Computed values

rev-vdW-DF2 gives the decomposition of surface-bound NH<sub>2</sub>N to surface-bound NH<sub>2</sub> and nitrogen adatom on Rh(211) (remark: not checked against measurements) a reaction energy (each species adsorbed separately) of -1.66 eV.
optB88-vdW//rev-vdW-DF2 gives the reaction Sc(cyclo[CCHCHCHCH])* → Sc* + cyclo[CCHCHCHCH]* on Al/Sc-terminated Al3Sc(111) precovered with 10.3 N per nm² (simulation cell of 1.16 nm² in the surface plane) (remark: this method puts whole depositions too far uphill; the surface itself rearranges; the layer rearranges into a higher form than its reference, and a lower one may exist; may include a further rebuilding of the surface) a reaction energy (each species adsorbed separately) of -0.12 eV.
RPBE//rev-vdW-DF2 predicts that SiClOC(CH<sub>3</sub>)(CHC(CH<sub>3</sub>)(O))(a) fragmentation to acac(a) + SiCl(a) on (011)-oriented PtSi with a terminating layer of Si (axes chosen so that b < a < c) (acac: acetylacetonate) (remark: not checked against measurements) has a reaction energy (each species adsorbed separately) of 0.47 eV.
RPBE//rev-vdW-DF2 gives the reaction TiF4* + SiH3* → TiF3* + SiH3F* on Si-terminated C49-TiSi2(021) (axes a < c < b) (remark: this method puts whole depositions too far uphill; the surface itself rearranges) a reaction energy (each species adsorbed separately) of 0.52 eV.
optB88-vdW//r2SCAN+rVV10 predicts that the reaction [C2H5O]* + HfI4 → I* + [C2H5O]HfI3 at a full inhibitor layer of ethanol (bound by EtOH → C2H5O* + ½ H2; 5.7 per nm²), less one molecule per cell, on clean ruthenium (0001) surface (lateral cell area: 1.57 nm²) (remark: not checked against measurements) has a reaction energy (from the separated reactants to the adsorbed products) of -2.50 eV.
rev-vdW-DF2 gives the C<sub>2</sub>H<sub>2</sub>* + O* → CHC* + OH* step on the (110) surface of W (remark: not checked against measurements) a reaction energy (each species adsorbed separately) of 1.28 eV.
RPBE//rev-vdW-DF2 gives the reaction star-C4* → CCC* + C* on Ni/Si-terminated NiSi(111) (star-C4: three bare carbon atoms around a fourth) (remark: not checked against measurements; the surface itself rearranges) a reaction energy (each species adsorbed separately) of -0.68 eV.
r2SCAN+rVV10//rev-vdW-DF2 gives the reaction SiH3CH3* → CH3* + SiH3* on Mo(110) (remark: not checked against measurements) a reaction energy (each species adsorbed separately) of -0.60 eV.
optB88-vdW//rev-vdW-DF2 predicts that *SiHBr → *SiH + *Br on Mo<sub>3</sub>Si(110) (Si-terminated) (remark: not checked against measurements) has a reaction energy (each species adsorbed separately) of -0.09 eV.
RPBE//rev-vdW-DF2 predicts that the RuAl(100) surface reaction AlH(N(CH<sub>3</sub>)<sub>3</sub>) → AlH + N(CH<sub>3</sub>)<sub>3</sub> (Al termination, all species adsorbed) (remark: this method puts whole depositions too far uphill) has a reaction energy (each species adsorbed separately) of -0.23 eV.
rev-vdW-DF2//r2SCAN+rVV10 gives the reaction O-H* + Zr(NMe2)4 → O-Zr(NMe2)3* + HNMe2 (Zr(NMe2)4 = tetrakis(dimethylamido)zirconium) on SiOCH model surface of methylated a-SiO<sub>2</sub> (2.8 Si-CH<sub>3</sub>/nm², 1.4 OH/nm²) (lateral cell area: 1.45 nm²) (remark: not checked against measurements; one patch of a glass that a learned potential made; the slab may have a lower form) a reaction energy (from the separated reactants to the adsorbed products) of -2.16 eV, a reaction energy (from the separated reactants to the separated products) of -1.53 eV and a desorption energy of the gaseous product of 0.63 eV.
HSE06-D3(BJ)//r2SCAN+rVV10 predicts that the etch step HF(g) → F (on 1 Hf) + H (on 1 O) (HF splitting its H-F bond, starting over Hf and O) on hydroxylated m-HfO<sub>2</sub>(-111) with terminal and bridging OH coverages of 2.3 and 2.3 nm⁻², respectively (lateral cell area of 1.31 nm²) (remark: not checked against measurements) has a reaction energy (from the separated reactants to the product) of -1.64 eV.